Crystal  System  Functional  Remark  Zr 3d5/2 core-electron binding energy (CEBE) from the adsorbate-free substrate's vacuum level on a scale anchored to one measured line [eV]
hydroxylated monoclinic ZrO2(-111), with 4.5 bridging OH per nm²  surface Zr atom (bonded to 6 O, and to S of the adsorbate; 1.2 Å below the adsorbate-free surface's top heavy atom) beside reacted HexSH (split into C6H13S (on Zr) and H (on O)), coverage 0.75 per nm²  PBEsol ΔSCF on r2SCAN+rVV10 geometries  its lab check passed, but had no case like this; its calibration, in a metal, may not carry over; other products may be lower; less sure for a transition metal in a compound  185.72